Al1 Rb1 S3 (010) (Cc) by r2SCAN → γ_surf 0.1 J/m2
La3 O1 Zn1 (111) (Pm-3m) by r2SCAN+rVV10 → γ_surf 1.1 J/m2
NbNiGe2 (P4/nmm), (103) surface by r2SCAN → γ_surf 1.7 J/m2
In1 Ru1 Sc2 (110) (Fm-3m) by r2SCAN → γ_surf 1.3 J/m2
As4 Be1 Sn2 Zn1 (114) (I-4) by r2SCAN+rVV10 → γ_surf 1.0 J/m2
NaHgF3 (Pnma), (100) surface by r2SCAN+rVV10 (remark: perhaps lowered by a distortion) → γ_surf 0.5 J/m2
La5 O1 Si3 (100) (I4/mcm) by r2SCAN → γ_surf 0.8 J/m2
C3 Mo2 Sm2 (10-1) (C2/m) by r2SCAN → γ_surf 1.8 J/m2
As1 Pr3 Se2 (01-13) (P-3m1) by r2SCAN → γ_surf 0.8 J/m2
ordered Mg0.5Zn0.5SnAs2 (121) (I-4) by r2SCAN+rVV10 → γ_surf 0.8 J/m2
AgVS2 (P63/mmc), (10-10) surface by r2SCAN → γ_surf 0.8 J/m2
Ba2LaTaO6 (C2/m), (11-1) surface by r2SCAN → γ_surf 0.9 J/m2